We ran r2SCAN meta-GGA on Mn as a dilute alloying solute in Pd₇Se₂ (palladium selenide) in P2₁/c, No. 14 (remark: it replaces Pd) and found that its dissolution energy at saturation is 0.80 eV, its relaxation volume ΔV_rel is 1.6 Å³ per solute atom and its solute magnetic moment is 4.2 μB.
When the F_O defect in ilmenite-type CaO₃Sn (in the growth that favours it most) is calculated with r2SCAN with HSE06 band edges (remark: further charges may be stable), the formation energy ΔE_f with the Fermi level at the center of the bandgap is 0.03 eV.